First-principles data

DD-RSH-CAM run on CuAu-ordered AlAs₂Ga, substitutional C on the Ga site, ordered alloy (remark: this method missed its lab check) finished: most positive stable charge state = 1 e, lowest value of q among the stable charge states = -1 e
hybrid DFT (HSE06) run on YAG (YAG) [Ia-3d], substitutional Zn on the Al site, at the 24d position, 4 × O at ⟨d⟩ = 1.77 Å (remark: a charge may not be stable; a further charge may be stable; not checked against measurements) finished: most positive stable charge state = 3 e
r²SCAN with HSE06 band edges run on zincblende gallium arsenide, Cr interstitial defect (remark: a lower state may be missing; a further charge may be stable) finished: most positive stable charge state = 1 e, lowest value of q among the stable charge states = 0.00 e
DD-RSH-CAM run on tetragonal magnesium fluoride, substitutional Si on the Mg site (remark: a further charge may be stable) finished: most positive stable charge state = 2 e, lowest value of q among the stable charge states = 0.00 e
hybrid DFT (HSE06) run on Aurivillius-phase strontium bismuth tantalate [Cmc2₁], substitutional Ga on the Bi site (remark: a further charge may be stable; a charge may not be stable) finished: most positive stable charge state = 0.00 e
DD-RSH-CAM run on rhombohedral yttrium oxyfluoride [R-3m], substitutional Sn on the Y site (remark: this method missed its lab check) finished: most positive stable charge state = 1 e, lowest value of q among the stable charge states = -1 e
DD-RSH-CAM run on zincblende boron phosphide, W interstitial defect (remark: a lower state may be missing; a charge may not be stable; this method missed its lab check) finished: most positive stable charge state = 2 e
r²SCAN+rVV10 with HSE06 band edges run on indium aluminum arsenide (In₃AlAs₄) [P-43m], P interstitial defect, ordered alloy (remark: a lower state may be missing) finished: most positive stable charge state = 1 e, lowest value of q among the stable charge states = 0.00 e
r²SCAN+rVV10 with HSE06 band edges run on 2H-MoTe2 [P63/mmc], N on Te's site (remark: this method missed its lab check) finished: most positive stable charge state = 0.00 e, lowest value of q among the stable charge states = -1 e
hybrid DFT (HSE06) run on zincblende aluminum arsenide [F-43m], substitutional Se on the As site (remark: this method missed its lab check) finished: most positive stable charge state = 1 e, lowest value of q among the stable charge states = 0.00 e
DD-RSH-CAM run on zincblende GeSi [F-43m], substitutional Cr on the Ge site (remark: this method missed its lab check) finished: most positive stable charge state = 0.00 e, lowest value of q among the stable charge states = -1 e
hybrid DFT (HSE06) run on 3C-silicon carbide [F-43m], substitutional Mo on the Si site finished: most positive stable charge state = 2 e, lowest value of q among the stable charge states = 0.00 e
hybrid DFT (HSE06) run on MgO [Fm-3m], Se on O's site (remark: a further charge may be stable; the carriers may be the host's own; a charge may not be stable) finished: most positive stable charge state = 4 e
hybrid DFT (HSE06) run on gallium aluminum nitride (GaAl₇N₈) [Cm], Cl interstitial defect, ordered alloy (remark: a lower state may be missing; this method missed its lab check) finished: most positive stable charge state = 1 e, lowest value of q among the stable charge states = -1 e
r²SCAN+rVV10 with HSE06 band edges run on Ge₄SSe₃ [P-1], F interstitial defect, ordered alloy (remark: a lower state may be missing) finished: most positive stable charge state = 1 e, lowest value of q among the stable charge states = -1 e
hybrid DFT (HSE06) run on 2H-molybdenum disulphide [P6₃/mmc], substitutional Ge on the Mo site finished: most positive stable charge state = 0.00 e, lowest value of q among the stable charge states = -2 e